DFT results

| formula | system | theory | remark | EB(In 3d) − ⟨EB(In 3d, defect-free film)⟩ [eV] |
|---|---|---|---|---|
| amorphous InGaZnO₄ | In atom (with a share of the trapped electrons; neighbours O at 2.19, 2.30, 2.37 and 2.56 Å; nearest metal Zn at 2.87 Å; 2.26 Å from the defect) at an O vacancy holding one H (charge -1; as H on metal; the missing O was bonded to 2 In and 2 Zn; nearest metals Zn at 1.6 Å, Zn at 2.2 Å, In at 2.3 Å, In at 2.6 Å and Zn at 3.1 Å) | r2SCAN ΔSCF | not checked against measurements; a learned potential made the glass; it may ionize in a larger cell; metals trap two of the electrons, and in HSE06 such forms are almost never as stable as charge +1; includes a lasting rearrangement of the glass; without the cell's charged background, about 0.2 eV higher per unit of positive charge | -0.77 |